First-principles data

According to SevenNet-l3i5 (machine-learned potential), tetragonal MgHg₂Te₃ (magnesium mercury telluride) (I4̄m2, No. 119) has a lowest zone-center optical phonon frequency (negative if imaginary) of 20.71 cm-1. At the EAM (force field) level, monoclinic Fe₄Ni₃ intermetallic (C2/m, No. 12) shows a lowest zone-center optical phonon frequency (negative if imaginary) of 96.35 cm-1. At the DFT (PBE) level, rhombohedral Zn₅Se₂Te₃ (R3m, No. 160) shows a lowest zone-center optical phonon frequency (negative if imaginary) of 29.42 cm-1. At the EAM (force field) level, TiWAl4 (Amm2) shows a lowest zone-center optical phonon frequency (negative if imaginary) of 105.7 cm-1. According to SevenNet-0 (machine-learned potential), orthorhombic CoCuGeSi (Pmn2₁, No. 31) has a lowest zone-center optical phonon frequency (negative if imaginary) of 82.87 cm-1. At the DFT (PBE) level, orthorhombic In₂Ga₃P₅ (indium gallium phosphide) (Imm2, No. 44) shows a lowest zone-center optical phonon frequency (negative if imaginary) of 59.41 cm-1. According to EAM (force field), Fe4Ni (Fmmm) has a lowest zone-center optical phonon frequency (negative if imaginary) of 27.88 cm-1. According to PET-OMat-S (machine-learned potential), orthorhombic HfZrSi₂ (hafnium zirconium silicide) (Pmc2₁, No. 26) has a lowest zone-center optical phonon frequency (negative if imaginary) of 113.5 cm-1. At the MACE-MPA-0 (machine-learned potential) level, hexagonal WSiC₂ (P6₃mc, No. 186) shows a lowest zone-center optical phonon frequency (negative if imaginary) of 56.23 cm-1. According to SevenNet-l3i5 (machine-learned potential), orthorhombic HfTaSi (hafnium tantalum silicide) (Fmmm, No. 69) has a lowest zone-center optical phonon frequency (negative if imaginary) of 84.97 cm-1. According to DFT (PBEsol), trigonal In₃P₂Sb (P3m1, No. 156) has a lowest zone-center optical phonon frequency (negative if imaginary) of 28.03 cm-1. At the PET-OMat-S (machine-learned potential) level, rhombohedral MgSnAs₂ (magnesium tin arsenide) (R3m, No. 160) shows a lowest zone-center optical phonon frequency (negative if imaginary) of 44.78 cm-1. According to PET-OMat-S (machine-learned potential), monoclinic FeCo₄ intermetallic (C2/m, No. 12) has a lowest zone-center optical phonon frequency (negative if imaginary) of 136.1 cm-1. According to DFT (PBEsol), trigonal Ga₂CO (P3m1, No. 156) has a lowest zone-center optical phonon frequency (negative if imaginary) of 112.4 cm-1. At the DFT (PBE) level, tetragonal Sr₂HfSnO₆ (strontium hafnium tin oxide) (I4/m, No. 87) shows a lowest zone-center optical phonon frequency (negative if imaginary) of -76.38 cm-1. At the PET-MAD-S 1.6 (machine-learned potential) level, trigonal InGaSb₂ (indium gallium antimonide) (P3m1, No. 156) shows a lowest zone-center optical phonon frequency (negative if imaginary) of 40.79 cm-1.